{"formula": "FeIr₂Co", "sg": "No. 59", "case": "+2% biaxial strain in the (001) plane", "xc": "GGA-PBEsol", "longest Fe bond length in the first coordination shell [angstrom]": 2.708, "strain along the (001) plane normal [%]": -1.394}
{"formula": "LiRu₃C", "sg": "No. 221", "case": "on the lattice of LiFe3C", "xc": "GGA-PBEsol", "VRH Poisson's ratio": 0.334, "isotropic aggregate V_P [km s⁻¹]": 8.493, "transverse sound velocity v_t of the polycrystalline aggregate [km s⁻¹]": 4.236, "θ_D from the mean sound velocity [K]": 648.0}